Calculated properties

Crystal, Symmetry, Method, GH [GPa], Aggregate Young's modulus Y (VRH) [GPa], Poisson's ratio (Hill), Longitudinal wave velocity of the polycrystalline aggregate [km s⁻¹], Polycrystalline transverse sound velocity [km s⁻¹], Debye temperature (elastic) [K]
Cr2Pt8V, #71, MACE-MPA-0 (machine-learned potential), 78.88, 207.1, 0.312, 4.187, 2.187, 290.9